Simulation summary

Crystal & System & Theory & Remark & Result \\
\hline
amorphous MoO3 with 4.1 OH per nm² (a model of molybdenum's native oxide), carrying the product of Ru(dmbd)(CO)3 → Ru(dmbd)(CO)2* + CO & reaction Ru(dmbd)(CO)2* + H2 → RuH(dmbd)(CO)2* + H* (with that H on an atom that held the fragment), 1.46 nm² cell & r2SCAN+rVV10 & not checked against measurements; from a constrained structure, not a true saddle; its electronic state is in doubt; one patch of a glass that a learned potential made; the adsorbed and transition states count from slightly different forms of the surface; the precursor's own reaction is doubtful; the reference surface relaxed to a lower form & activation energy Ea referenced to the adsorbed state 0.69 eV \\
amorphous InGaZnO4 with 6.9 OH per nm² & reaction Mo(PhEt)2 → Mo(PhEt)* + PhEt (Mo(PhEt)2 = bis(ethylbenzene)molybdenum), 1.16 nm² cell & HSE06-D3(BJ)//r2SCAN+rVV10 & r2SCAN+rVV10 missed its lab check on barriers; a lower path may exist; an electron probably moves on adsorption; crowded by its periodic images; one patch of a glass that a learned potential made; the slab has a lower form & activation energy Ea referenced to the adsorbed state 1.83 eV \\
amorphous Al2O3 surface with an OH density of 7.2 nm⁻² & reaction C4H11O3Si* + H2 → Si(nBu)(OH)3 + H* at a full inhibitor layer of butyltrihydroxysilane (bound by Si(nBu)(OH)3 + OH* → SiC4H11O3* + H2O; 3.6 per nm²), slab cell with a surface area of 1.11 nm² & rev-vdW-DF2//r2SCAN+rVV10 & r2SCAN+rVV10 missed its lab check on layers' densities and losses; one patch of a glass that a learned potential made; the slab has a lower form & activation energy Ea referenced to the adsorbed state 2.19 eV; transition-state energy referenced to the reactants at infinite separation 2.17 eV; reaction energy from the separated reactants to the adsorbed products 1.67 eV; E(separated products) − E(separated reactants) 2.79 eV; energy required to desorb the gaseous product 1.12 eV \\
Si(110) covered by a monolayer of hydrogen (one atom bound to each uppermost Si) & reaction Si-H* + MoCl5 → Si-Cl* + MoHCl4, slab cell with a surface area of 1.25 nm² & r2SCAN+rVV10 & this method missed its lab check on barriers & activation energy Ea referenced to the adsorbed state 0.94 eV; transition-state energy referenced to the reactants at infinite separation 0.45 eV \\
amorphous Si3N4 with 4.3 NH2 and 4.3 NH per nm², carrying the product of N-H* + Ru(EtCp)(NC4H4) → N-Ru(EtCp)* + pyrrole & reaction Ru(EtCp)* + H2 → RuH(EtCp)* + H* (with that H on an atom that held the fragment), slab cell with a surface area of 1.16 nm² & rev-vdW-DF2//r2SCAN+rVV10 & not checked against measurements; a higher saddle may lie on the way; a lower path may exist; its edge-sharing tetrahedra may be unusually reactive; one patch of a glass that a learned potential made; the precursor's own reaction is doubtful; the slab has a lower form & activation energy Ea referenced to the adsorbed state 1.01 eV; transition-state energy referenced to the reactants at infinite separation 0.90 eV \\
TiN(111) + 1 ML O (next-layer N sites) + 1/3 ML H (on O) & reaction Ru(acac)2(CO)2 → Ru(acac)2(CO)* + CO (Ru(acac)2(CO)2 = bis(acetylacetonato)dicarbonylruthenium), slab cell with a surface area of 1.62 nm² & rev-vdW-DF2//r2SCAN+rVV10 & r2SCAN+rVV10 missed its lab check on barriers; the saddle may be that of another motion & activation energy Ea referenced to the adsorbed state 1.83 eV; transition-state energy referenced to the reactants at infinite separation 0.98 eV \\
bare W-terminated (0001) WC & reaction Ru(tmm)(CO)3 → Ru(tmm)(CO)2* + CO* (Ru(tmm)(CO)3 = tricarbonyl(trimethylenemethane)ruthenium), slab cell with a surface area of 0.88 nm² & RPBE//r2SCAN+rVV10 & r2SCAN+rVV10 missed its lab check on barriers; a lower path may exist; the adsorbed molecule has a nearly broken bond & activation energy Ea referenced to the adsorbed state 0.31 eV \\
bare Ir(111) surface & reaction HfCp(NMe2)3 → C11H22HfN3* + H* (by C-H scission; HfCp(NMe2)3 = (cyclopentadienyl)tris(dimethylamido)hafnium), slab cell with a surface area of 1.02 nm² & rev-vdW-DF2//r2SCAN+rVV10 & r2SCAN+rVV10 missed its lab check on barriers; crowded by its periodic images; the adsorbed molecule has a nearly broken bond & activation energy Ea referenced to the adsorbed state 1.01 eV \\